Computed values

We ran HSE06 on bromine chloride (#63) and found that its calculated direct band gap is 3.07 eV and its calculated fundamental gap including spin–orbit effects is 2.95 eV. We ran HSE06 on C9H15NO8 (P21) and found that its calculated direct band gap is 4.33 eV and its calculated fundamental gap including spin–orbit effects is 4.33 eV. When magnesium zirconate (#161) is calculated with GW (G0W0 from r2SCAN), the calculated direct band gap is 7.23 eV, the Z factor at the valence band edge is 0.78, the spectral weight of the quasiparticle peak at the CBM is 0.81, the calculated fundamental gap including spin–orbit effects is 7.20 eV and the calculated direct band gap with SOC is 7.20 eV. We ran HSE06 on Bi₂FrF₇ (#65) and found that its calculated direct band gap is 4.90 eV, its calculated fundamental gap including spin–orbit effects is 3.86 eV and its calculated direct band gap with SOC is 3.93 eV.